Computed values

compound; symmetry; system; functional; remark; result
HfW; Pm-3m; (110) surface, 9.3 Å film; GGA-PBE; -; density of states within about 0.2 eV of the Fermi level 1.391 states/eV per atom
Ga2SSeTe2Tl2; No. 6; -; GGA-PBEsol; -; "mean distance from Te to its 2 nearest neighbours 2.643 Å; mean distance from S to its 2 nearest neighbours 2.326 Å"
Ba2OS; No. 166; -; optB86b-vdW; -; theoretical band gap 2.02 eV
TiVO4; Cmmm; (100) surface, 6.4 Å film; GGA-PBE; -; net moment 0.17 μB per atom
Br5I3Mg4; -; sheet; DFT-LDA; -; electron affinity 2.70 eV
GaAlO3; R3c; (11-20) surface, 7.3 Å film; GGA-PBEsol; -; electron affinity 4.82 eV
LiMgSn; No. 216; -; GGA-PBEsol; -; "lattice constant a 6.349 Å; density 3.892 g/cm³; mean distance to the nearest neighbour 2.749 Å; shortest distance between two atoms 2.749 Å"
WMoS2Se2; Cm; sheet, 1 layer; SCAN; doubtful; hole mass (harmonic mean over directions) 0.509 m_e